Simulation summary

crystal, space group, system, functional, remark, conduction band minimum below the vacuum level [eV]
orthorhombic CuHgSI (010) surface, No. 33, d_slab = 4.2 Å, r²SCAN, -, 3.68
orthorhombic KNa2P (010) surface, No. 59, d_slab = 6.4 Å, HSE12, -, 1.89
monoclinic NaNiO2 (010) surface, No. 14, d_slab = 13.5 Å, GGA-PBEsol, -, 3.67
orthorhombic ordered In0.5Sc0.5N (010) surface, No. 26, d_slab = 12.2 Å, GGA-PBEsol, -, 4.10
rhombohedral CsRbO (11-20) surface, No. 160, d_slab = 6.2 Å, r²SCAN, -, 1.27
Cd5STe4, Cm, "(010) surface, 9.0 Å film", LDA, -, 4.25
orthorhombic Sc2Se3 (001) surface, No. 70, d_slab = 11.4 Å, GGA-PBEsol, -, 4.28
rhombohedral Sb2S2Te, No. 160, "atomically thin sheet, 2L", r²SCAN, doubtful, 4.00
monoclinic Mo3S2SeTe3, No. 8, "atomically thin sheet, 2L", r²SCAN+rVV10+SOC, doubtful, 4.75
C3NH5Br, -, atomically thin sheet, GGA-PBEsol, -, 2.94
rhombohedral ordered Ga0.6Al0.4P0.8Sb0.2 (11-20) surface, No. 160, d_slab = 7.9 Å, r²SCAN, -, 4.10
monoclinic Na2HOBr (010) surface, No. 11, d_slab = 3.7 Å, HLE16, -, 2.05